Calculations on In<sub>Pd</sub> (11-fold site) in Pd<sub>2</sub>Ge in P31m (site fraction 1/18) with r2SCAN+SOC yield a near-Fermi-level density of states (DOS, window half-width ≈ 0.4 eV) of 0.210 states/eV per atom.